Calculated properties

We ran transition-state theory on ωB97M-V//r2SCAN+rVV10 on the reaction [C2H3O2]* + HfCp(NMe2)3 → NMe2* + [C2H3O2]Hf(C5H5)(NMe2)2 (HfCp(NMe2)3 = (cyclopentadienyl)tris(dimethylamido)hafnium) at a full inhibitor layer of acetic acid (bound by AcOH + OH* → C2H3O2* + H2O; 3.4 per nm²) on a-SiO$_2$ (4.1 OH/nm²) (supercell area 1.45 nm², p$_{gas}$ = 10 Pa) (remark: not checked against measurements; an unconfirmed saddle; one patch of a glass that a learned potential made; the slab has a lower form; with estimated vibrations) and found that its log10[k(250 °C)/s⁻¹] for the adsorbed precursor state reacting is 2.2.
When the reaction WF6 → WF5* + F* at a full inhibitor layer of bis(dimethylamino)dimethylsilane (bound by SiMe2(NMe2)2 + H* → SiC4H12N* + C2H7N; 1.8 per nm²), less one molecule per cell, on a-Al$_2$O$_3$ (7.2 OH/nm²) (supercell area 1.11 nm², p$_{gas}$ = 10 Pa) is calculated with transition-state theory on optB88-vdW//r2SCAN+rVV10 (remark: not checked against measurements; from a constrained structure, not a true saddle; one patch of a glass that a learned potential made; other bonds change too; the slab has a lower form; the top may be a constrained point on the way into the layer; with estimated vibrations), the log10[k(400 °C)/s⁻¹] for the adsorbed precursor state reacting is 8.0.
When the reaction Ru(dmbd)(CO)3 → RuC9H10O3(NH2)* (in which the surface's Si-N bond parts, with what it took from the surface in brackets; Ru(dmbd)(CO)3 = tricarbonyl(2,3-dimethylbutadiene)ruthenium) at a full inhibitor layer of acetylacetone (enol) (bound by Hacac + NH2* → C5H7O2* + NH3; 3.4 per nm²) on amorphous Si$_3$N$_4$ film surface with NH$_2$ and NH site densities of 4.3 and 4.3 nm⁻², respectively (supercell area 1.16 nm², p$_{gas}$ = 10 Pa) is calculated with transition-state theory on HSE06-D3(BJ)//r2SCAN+rVV10 (remark: not checked against measurements; from a constrained structure, not a true saddle; its edge-sharing tetrahedra may be unusually reactive; one patch of a glass that a learned potential made; other bonds change too; the slab has a lower form; with estimated vibrations), the log10[k(250 °C)/s⁻¹] for the adsorbed precursor state reacting is -29.4.
We ran transition-state theory on optB88-vdW//r2SCAN+rVV10 on the reaction O-H* + Hf(MeCp)2Me2 → O-Hf(MeCp)Me2* + MeCpH (Hf(MeCp)2Me2 = dimethylbis(methylcyclopentadienyl)hafnium) at a full inhibitor layer of aniline (bound by aniline + OH* → C6H6N* + H2O; 4.2 per nm²) on amorphous HfO2 with 6.7 OH per nm² (1.19 nm² cell, gas at 10 Pa) (remark: not checked against measurements; crowded by its periodic images; from a constrained structure, not a true saddle; one patch of a glass that a learned potential made; with estimated vibrations) and found that its log10[k(250 °C)/s⁻¹] for the adsorbed precursor state reacting is -51.0.
When the reaction [C5H9O2]* + HfCp(NMe2)3 → NMe2* + [C5H9O2]Hf(C5H5)(NMe2)2* (HfCp(NMe2)3 = (cyclopentadienyl)tris(dimethylamido)hafnium) at a full inhibitor layer of pivalic acid (bound by tBuCOOH → C5H9O2* + ½ H2; 3.8 per nm²), less one molecule per cell, on pristine Ru(0001) (supercell area 1.57 nm², p$_{gas}$ = 10 Pa) is calculated with transition-state theory on rev-vdW-DF2//r2SCAN+rVV10 (remark: not checked against measurements; from a constrained structure, not a true saddle; with estimated vibrations), the log10[k(250 °C)/s⁻¹] for the adsorbed precursor state reacting is -16.8.